Relaxed structures from a DFT study of P on Si's site next to Ti on Hf's site in HfSiO4 (I41/amd)

They can include metastable forms, forms that only their symmetry keeps from distorting, and reference structures, such as a clean host or a free molecule. Many lattices were held, and may come from another functional. Learned potentials proposed many of the starting structures, and made any amorphous part.

A supercell with the defect (15 Hf, 64 O, 1 P, 15 Si and 1 Ti atoms, charge -1, net moment 2 μB), relaxed in r2SCAN:
96
Lattice="-6.5812 -6.5812 -5.9708 -6.5812 6.5812 5.9708 -6.5812 6.5812 -5.9708" pbc="T T T"
O -13.11 0.42 -10.764
Si -13.153 1.646 -9.704
O -14.393 1.646 -8.653
O -11.959 1.647 -8.603
Hf -9.876 1.646 -8.217
O -9.852 -2.829 -7.821
O -9.87 -0.403 -7.772
O -16.452 3.724 -7.816
O -9.87 3.694 -7.771
O -13.16 3.718 -7.132
Si -9.867 -1.655 -6.733
Hf -13.165 1.646 -6.706
Si -16.451 4.934 -6.721
Si -9.867 4.946 -6.733
O -11.099 1.646 -6.287
O -8.66 1.646 -6.296
O -17.672 4.939 -5.657
O -15.228 4.951 -5.659
O -8.661 -1.652 -5.627
O -11.08 -1.645 -5.635
O -11.08 4.937 -5.635
O -8.661 4.945 -5.627
Hf -6.571 -1.646 -5.222
Si -9.878 1.646 -5.228
Hf -13.167 4.933 -5.222
Hf -6.571 4.937 -5.222
O -6.529 -3.71 -4.793
O -13.186 0.437 -4.797
O -6.592 0.435 -4.807
O -13.185 2.855 -4.797
O -6.592 2.856 -4.807
O -13.156 7.01 -4.808
O -9.877 0.43 -4.153
O -9.877 2.862 -4.154
O -9.907 7.05 -4.177
O -16.457 7.008 -4.145
Hf -9.872 -1.614 -3.747
Si -13.19 1.646 -3.695
Si -6.609 1.646 -3.713
Hf -16.449 4.897 -3.709
Hf -9.872 4.906 -3.747
Si -13.16 8.227 -3.735
O -7.801 -1.652 -3.31
O -5.374 -1.642 -3.319
O -11.94 4.934 -3.312
O -7.802 4.943 -3.31
O -5.374 4.933 -3.319
O -14.362 4.952 -3.326
O -11.921 1.646 -2.671
O -7.856 1.646 -2.669
O -14.371 8.227 -2.653
O -11.943 8.227 -2.66
O -14.33 1.646 -2.559
O -5.467 1.646 -2.588
Ti -3.363 1.646 -2.389
Si -6.581 -1.645 -2.237
Hf -9.884 1.646 -2.226
Si -13.16 4.937 -2.237
Si -6.581 4.937 -2.237
Hf -9.877 8.227 -2.207
O -3.271 -0.461 -1.851
O -9.873 -0.435 -1.834
O -9.873 3.727 -1.834
O -9.87 6.148 -1.846
O -6.587 -0.438 -1.151
O -6.588 3.73 -1.151
O -13.165 6.156 -1.164
O -6.579 6.156 -1.162
O -13.165 10.298 -1.164
O -13.152 3.733 -1.149
Hf -13.166 1.646 -0.754
Hf -6.573 1.646 -0.758
Si -9.87 4.938 -0.75
Hf -13.17 8.227 -0.741
O -11.091 8.227 -0.357
O -8.665 8.227 -0.366
O -11.08 1.645 -0.336
O -8.651 1.646 -0.326
O -4.449 1.646 -0.197
O -2.004 1.646 -0.035
O -11.09 4.933 0.314
O -8.647 4.921 0.311
Hf -6.585 4.94 0.748
Si -9.875 8.227 0.733
Si -9.87 1.646 0.754
P -3.275 1.646 0.771
O -6.574 2.862 1.163
O -9.865 6.966 1.72
O -9.865 9.487 1.721
O -3.325 2.823 1.794
O -9.875 2.865 1.826
Hf -9.868 4.975 2.261
O -7.78 4.92 2.645
O -5.358 4.938 2.659
Si -6.579 4.936 3.734
O -6.57 6.14 4.822

A supercell with the defect (15 Hf, 64 O, 1 P, 15 Si and 1 Ti atoms, charge -1, net moment 2 μB), relaxed in HSE06:
96
Lattice="-6.5812 -6.5812 -5.9708 -6.5812 6.5812 5.9708 -6.5812 6.5812 -5.9708" pbc="T T T"
O -13.111 0.422 -10.766
Si -13.153 1.646 -9.705
O -14.388 1.646 -8.649
O -11.961 1.645 -8.602
Hf -9.875 1.646 -8.219
O -9.854 -2.812 -7.824
O -9.87 -0.397 -7.771
O -16.451 3.728 -7.819
O -9.87 3.689 -7.771
O -13.16 3.72 -7.13
Si -9.867 -1.645 -6.73
Hf -13.164 1.646 -6.707
Si -16.451 4.935 -6.721
Si -9.867 4.937 -6.73
O -11.096 1.646 -6.289
O -8.661 1.646 -6.297
O -17.67 4.942 -5.656
O -15.23 4.952 -5.658
O -11.078 -1.641 -5.631
O -8.664 -1.648 -5.623
O -11.078 4.933 -5.631
O -8.664 4.939 -5.623
Hf -6.57 -1.646 -5.222
Si -9.877 1.646 -5.228
Hf -13.168 4.933 -5.223
Hf -6.57 4.938 -5.222
O -6.53 -3.712 -4.795
O -13.182 0.44 -4.8
O -6.591 0.438 -4.81
O -13.182 2.852 -4.8
O -6.591 2.853 -4.81
O -13.159 7.013 -4.81
O -9.877 0.433 -4.151
O -9.877 2.859 -4.151
O -9.903 7.052 -4.171
O -16.455 7.011 -4.142
Hf -9.872 -1.61 -3.746
Si -13.183 1.646 -3.696
Si -6.613 1.646 -3.714
Hf -16.449 4.894 -3.708
Hf -9.872 4.902 -3.746
Si -13.16 8.227 -3.735
O -7.799 -1.649 -3.312
O -5.377 -1.643 -3.321
O -11.942 4.933 -3.314
O -7.799 4.941 -3.312
O -5.377 4.935 -3.322
O -14.359 4.952 -3.328
O -11.917 1.646 -2.67
O -7.859 1.646 -2.67
O -14.368 8.227 -2.651
O -11.945 8.227 -2.66
O -14.316 1.645 -2.558
O -5.481 1.645 -2.582
Ti -3.366 1.646 -2.387
Si -6.581 -1.645 -2.237
Hf -9.884 1.646 -2.224
Si -13.16 4.937 -2.237
Si -6.581 4.936 -2.237
Hf -9.876 8.227 -2.206
O -3.273 -0.477 -1.853
O -9.873 -0.437 -1.836
O -9.873 3.729 -1.836
O -9.87 6.145 -1.848
O -13.165 6.153 -1.162
O -6.578 6.152 -1.16
O -13.165 10.301 -1.162
O -6.589 -0.441 -1.148
O -13.153 3.735 -1.147
O -6.589 3.733 -1.149
Hf -13.168 1.646 -0.755
Hf -6.576 1.646 -0.758
Si -9.87 4.939 -0.75
Hf -13.169 8.227 -0.742
O -11.087 8.228 -0.365
O -8.667 8.227 -0.371
O -11.078 1.646 -0.338
O -8.655 1.646 -0.329
O -4.45 1.645 -0.186
O -2.003 1.646 -0.027
O -11.089 4.931 0.315
O -8.649 4.922 0.313
Hf -6.587 4.94 0.748
Si -9.875 8.227 0.728
Si -9.871 1.646 0.755
P -3.275 1.646 0.776
O -6.578 2.86 1.16
O -9.868 6.964 1.71
O -9.867 9.491 1.71
O -3.322 2.821 1.799
O -9.874 2.862 1.829
Hf -9.868 4.98 2.263
O -7.778 4.922 2.643
O -5.361 4.94 2.657
Si -6.579 4.937 3.734
O -6.572 6.138 4.824

A supercell with the defect (15 Hf, 64 O, 1 P, 15 Si and 1 Ti atoms, charge -1, net moment 2 μB), relaxed in PBEsol:
96
Lattice="-6.5812 -6.5812 -5.9708 -6.5812 6.5812 5.9708 -6.5812 6.5812 -5.9708" pbc="T T T"
O -13.115 0.419 -10.776
Si -13.153 1.646 -9.703
O -14.392 1.646 -8.64
O -11.955 1.645 -8.595
Hf -9.874 1.646 -8.214
O -9.866 -2.862 -7.831
O -9.87 -0.418 -7.789
O -16.452 3.722 -7.827
O -9.87 3.71 -7.789
O -13.162 3.715 -7.123
Si -9.871 -1.672 -6.738
Hf -13.164 1.646 -6.707
Si -16.452 4.933 -6.723
Si -9.871 4.964 -6.739
O -11.097 1.646 -6.299
O -8.656 1.646 -6.307
O -11.084 -1.651 -5.629
O -8.66 -1.662 -5.626
O -17.672 4.933 -5.643
O -15.229 4.946 -5.647
O -11.084 4.942 -5.629
O -8.66 4.953 -5.626
Hf -6.575 -1.644 -5.222
Si -9.875 1.646 -5.227
Hf -13.167 4.932 -5.222
Hf -6.575 4.936 -5.222
O -6.534 -3.709 -4.805
O -13.186 0.435 -4.807
O -6.584 0.434 -4.814
O -13.187 2.856 -4.806
O -6.584 2.857 -4.814
O -13.159 7.008 -4.817
O -9.9 7.047 -4.171
O -9.873 0.428 -4.144
O -9.873 2.863 -4.143
O -16.455 7.006 -4.136
Hf -9.873 -1.617 -3.749
Si -13.198 1.646 -3.693
Si -6.589 1.646 -3.708
Hf -16.452 4.904 -3.713
Hf -9.873 4.909 -3.749
Si -13.161 8.227 -3.733
O -7.804 -1.65 -3.322
O -5.374 -1.642 -3.329
O -14.367 4.947 -3.333
O -11.94 4.936 -3.323
O -7.803 4.942 -3.322
O -5.374 4.934 -3.33
O -11.93 1.646 -2.656
O -7.837 1.645 -2.652
O -14.353 1.645 -2.555
O -5.431 1.645 -2.579
O -14.373 8.227 -2.642
O -11.94 8.227 -2.65
Ti -3.342 1.646 -2.41
Si -6.582 -1.645 -2.237
Hf -9.88 1.646 -2.229
Si -13.161 4.936 -2.237
Si -6.582 4.936 -2.237
Hf -9.875 8.227 -2.21
O -3.285 -0.427 -1.86
O -9.872 6.151 -1.856
O -9.875 -0.433 -1.842
O -9.875 3.725 -1.842
O -13.165 6.157 -1.153
O -6.58 6.157 -1.152
O -13.166 10.297 -1.153
O -6.589 -0.436 -1.141
O -13.151 3.729 -1.14
O -6.588 3.728 -1.142
Hf -13.162 1.646 -0.751
Hf -6.574 1.646 -0.755
Si -9.871 4.94 -0.752
Hf -13.167 8.227 -0.74
O -11.09 8.228 -0.359
O -8.661 8.227 -0.369
O -11.082 1.646 -0.345
O -8.649 1.646 -0.337
O -4.459 1.645 -0.209
O -2.013 1.646 -0.072
O -11.091 4.94 0.328
O -8.648 4.928 0.324
Hf -6.586 4.941 0.749
Si -9.872 8.228 0.735
Si -9.869 1.646 0.754
P -3.278 1.646 0.767
O -6.578 2.865 1.154
O -3.32 2.826 1.8
O -9.874 2.867 1.835
O -9.86 6.978 1.755
O -9.859 9.477 1.755
Hf -9.871 4.97 2.258
O -7.786 4.927 2.638
O -5.359 4.937 2.647
Si -6.58 4.937 3.733
O -6.57 6.144 4.831

A supercell with the defect (15 Hf, 64 O, 1 P, 15 Si and 1 Ti atoms, charge -1, net moment 2 μB), relaxed in RPBE:
96
Lattice="-6.5812 -6.5812 -5.9708 -6.5812 6.5812 5.9708 -6.5812 6.5812 -5.9708" pbc="T T T"
O -13.111 0.415 -10.765
Si -13.153 1.646 -9.704
O -14.398 1.646 -8.653
O -11.953 1.645 -8.604
Hf -9.875 1.646 -8.215
O -9.858 -2.86 -7.818
O -9.87 -0.41 -7.775
O -16.451 3.719 -7.817
O -9.869 3.702 -7.776
O -13.161 3.711 -7.133
Si -9.869 -1.669 -6.736
Hf -13.165 1.646 -6.706
Si -16.451 4.934 -6.721
Si -9.868 4.96 -6.737
O -11.103 1.646 -6.288
O -8.653 1.646 -6.297
O -17.676 4.934 -5.654
O -15.224 4.95 -5.657
O -8.656 -1.661 -5.632
O -11.087 -1.649 -5.639
O -11.087 4.94 -5.639
O -8.656 4.952 -5.632
Hf -6.573 -1.645 -5.222
Si -9.876 1.646 -5.228
Hf -13.166 4.932 -5.222
Hf -6.573 4.936 -5.222
O -6.53 -3.705 -4.794
O -13.189 0.432 -4.796
O -6.587 0.43 -4.804
O -13.19 2.86 -4.795
O -6.587 2.862 -4.804
O -13.154 7.005 -4.808
O -9.874 0.425 -4.154
O -9.874 2.867 -4.153
O -9.907 7.042 -4.179
O -16.457 7.002 -4.145
Hf -9.872 -1.616 -3.748
Si -13.2 1.646 -3.693
Si -6.596 1.645 -3.71
Hf -16.451 4.901 -3.71
Hf -9.872 4.908 -3.748
Si -13.16 8.227 -3.734
O -7.807 -1.653 -3.311
O -5.369 -1.641 -3.318
O -11.935 4.936 -3.312
O -7.807 4.945 -3.311
O -5.369 4.933 -3.318
O -14.369 4.953 -3.323
O -11.926 1.646 -2.669
O -7.847 1.645 -2.664
O -14.377 8.227 -2.654
O -11.938 8.227 -2.658
O -14.354 1.645 -2.562
O -5.437 1.645 -2.59
Ti -3.351 1.646 -2.4
Si -6.582 -1.645 -2.237
Hf -9.883 1.646 -2.227
Si -13.16 4.937 -2.237
Si -6.581 4.937 -2.237
Hf -9.876 8.227 -2.208
O -9.874 -0.43 -1.832
O -3.276 -0.429 -1.847
O -9.874 3.722 -1.832
O -9.871 6.154 -1.845
O -6.589 -0.433 -1.152
O -13.151 3.726 -1.151
O -6.589 3.724 -1.152
O -13.165 6.161 -1.163
O -6.58 6.161 -1.162
O -13.166 10.293 -1.163
Hf -13.164 1.646 -0.755
Hf -6.572 1.646 -0.758
Si -9.87 4.939 -0.75
Hf -13.168 8.227 -0.74
O -8.659 8.227 -0.361
O -11.085 1.646 -0.336
O -8.644 1.646 -0.325
O -11.095 8.228 -0.348
O -4.458 1.645 -0.215
O -2.007 1.646 -0.063
O -11.095 4.938 0.317
O -8.643 4.923 0.314
Hf -6.585 4.941 0.749
Si -9.872 8.227 0.737
Si -9.869 1.646 0.754
P -3.279 1.646 0.763
O -6.573 2.868 1.163
O -9.857 6.97 1.738
O -9.856 9.485 1.738
O -3.327 2.83 1.792
O -9.876 2.871 1.826
Hf -9.869 4.972 2.261
O -7.788 4.921 2.647
O -5.354 4.938 2.658
Si -6.579 4.936 3.734
O -6.57 6.147 4.82
